{"formula": "monoclinic Cd₂Ag₃SbO₆", "sg": "C2/m, #12", "xc": "r2SCAN", "me* [m_0]": 0.32}
{"formula": "rhombohedral ZnTe", "sg": "R3m, #160", "experiment": "ZnTe (F-43m): electron mass 0.12 m_e (weighted average over directions)", "xc": "PBEsol", "me* [m_0]": 0.09}
{"formula": "trigonal CdCa₂O₃", "sg": "P-3m1, #164", "case": "on the lattice of Ca2MgO3", "xc": "HSE06", "me* [m_0]": 0.42}
{"formula": "orthorhombic FeSi₂", "case": "-3% biaxial strain in the (010) plane, other dimensions held", "xc": "PBEsol", "remark": "doubtful: two programs disagree under PBEsol", "me* [m_0]": 4.06}
{"formula": "C4H10N2S4", "sg": "P21/c", "xc": "rVV10", "me* [m_0]": 1.41}
{"formula": "rhombohedral In₂LaNaI₆", "sg": "R3, #146", "case": "-4.5% uniaxial strain along [0001]", "xc": "PBEsol", "remark": "doubtful: two programs disagree under PBEsol", "me* [m_0]": 3.72}
{"formula": "C21H12OTe2", "sg": "P2/c", "xc": "HSE06+D3(BJ)", "me* [m_0]": 2.05}
{"formula": "MnTiF6", "sg": "P-1", "xc": "r2SCAN", "remark": "doubtful", "me* [m_0]": 5.16}